Simulation summary

HSE06-D3(BJ) on r2SCAN+rVV10 geometries run on one N2 molecule on freestanding O-doped porous monolayer h-BN (one N and the three adjacent atoms removed, O substituting for the 6 rim atoms), permeation TS finished: calculated gap between the filled and empty levels at Γ (in a periodic sheet of 68 atoms) = 5.88 eV